r2SCAN+rVV10 run on wurtzite AlN with Sr on 12.5% of the cation sites and Hf on 12.5% of the cation sites, stress-free, one quasi-random Al36Sr6Hf6N48 cell finished: mean BEC of N perpendicular to c = -2.69 e, mean Z*_33 of N (3 ∥ c) = -2.81 e
r2SCAN+rVV10 run on wurtzite GaN with Zn on 12.5% of the cation sites and Ge on 12.5% of the cation sites, stress-free, one quasi-random Ga36Zn6Ge6N48 cell finished: mean BEC of N perpendicular to c = -2.62 e, mean Z*_33 of N (3 ∥ c) = -2.75 e